| Crystal | Space group | Theory | Remark | Highest phonon wavenumber at q = 0 (without LO–TO splitting) [cm⁻¹] |
|---|---|---|---|---|
| TiZrSe4 | P-3m1 | r2SCAN+D3(BJ) | without LO-TO splitting | 288 |
| NiZn2Si | I4/mmm | MACE-MPA-0 (machine-learned potential) | without LO-TO splitting | 245 |